crystal & case & theory & remark & result \\
\hline
hydroxyl-covered monoclinic HfO$_{2}$($\bar{1}$11) with OH densities of 2.3 nm⁻² (terminal) and 2.3 nm⁻² (bridging) & N atom (in C16H40N4Ta; bonded to 2 C and Ta; one of 2 alike) of reacted Ta(NtBu)(NEt2)3 (turned into C16H40N4Ta (with H from the slab, on O)), coverage 0.57 per nm² & PBEsol ΔSCF on r²SCAN+rVV10 geometries & not checked against measurements; other products may be lower & N 1s CLS vs. N bonded to 2 C and Ta in the free Ta(NtBu)(NEt2)3 molecule -0.28 eV \\
aluminum nitride (AlN) & boron substituting for aluminum neighboring hafnium substituting for aluminum, charge +1, atom: N with 1 B at 1.69 Å, 2 Al at 1.94 to 1.95 Å and 1 Hf at 2.05 Å, 1.7 Å from the defect & PBEsol ΔSCF on r²SCAN geometries & such values missed their lab check & N 1s core-level binding energy shift from the defect-free crystal 0.73 eV \\